According to rev-vdW-DF2, SiH$_{3}$Cl* → SiH$_{3}$* + Cl* on O-precovered, Si-terminated tetragonal WSi$_{2}$(112) (12.9 O/nm²) (supercell area of 1.24 nm²) (remark: the surface itself rearranges; may include a further rebuilding of the surface) has a Si-Cl distance in the transition state (breaking bond) of 2.73 Å, a magnitude of the transition state's imaginary frequency (rigid slab) of 150 cm-1, a net Bader charge on the adsorbate in the transition state of -0.33 e and a zero-point correction to the forward barrier of -0.04 eV. At the rev-vdW-DF2 level, the reaction SiH3Cl* → SiH3* + Cl* on Si-terminated PtSi(011) (axes b < a < c) precovered with 3.8 CH3 per nm² (supercell area of 1.58 nm²) shows a Si-Cl distance in the transition state (breaking bond) of 2.42 Å, a magnitude of the transition state's imaginary frequency (rigid slab) of 217 cm-1, a net Bader charge on the adsorbate in the transition state of -0.18 e and a zero-point correction to the forward barrier of -0.05 eV. At the rev-vdW-DF2 level, the elementary step SiCl$_{3}$N(C(CH$_{3}$)(NCH$_{3}$))(CH$_{3}$)* → Cl* + SiCl$_{2}$N(C(CH$_{3}$)(NCH$_{3}$))(CH$_{3}$)* on Ni/Si-terminated NiSi(010), axis setting b < a < c (remark: the saddle is mainly another motion than the bond's breaking) shows a Si-Cl distance in the transition state (breaking bond) of 2.11 Å, a magnitude of the transition state's imaginary frequency (rigid slab) of 124 cm-1, a net Bader charge on the adsorbate in the transition state of -1.44 e and a zero-point correction to the forward barrier of -0.01 eV. At the rev-vdW-DF2 level, SiCl$_{3}$CH$_{3}$* → SiCl$_{2}$CH$_{3}$* + Cl* on Co(0001) (remark: further bonds break past the saddle) shows a Si-Cl distance in the transition state (breaking bond) of 2.19 Å, a magnitude of the transition state's imaginary frequency (rigid slab) of 105 cm-1, a net Bader charge on the adsorbate in the transition state of -0.21 e and a zero-point correction to the forward barrier of -0.03 eV.